DFT results

Compound & Space group & Case & Theory & Remark & Result \\
\hline
Si(100)-(2×1), with one H on each dimer atom & - & ordered monolayer of the alkene C14H28 (Si-H* + R-CH=CH2 → Si-CH2CH2R*, R = dodecyl), 3.38 molecules per nm², 2 per cell & r2SCAN+rVV10 on rev-vdW-DF2 geometries & this kind of calculation missed its lab check; such changes were mostly too negative & ΔΦ (vacuum level shift, no band bending) -0.71 eV \\
EuGe2-type CaSi2 & P-3m1 & r2SCAN structure & r2SCAN & - & Fermi velocity averaged over the Fermi surface 7.06 ×10⁵ m/s \\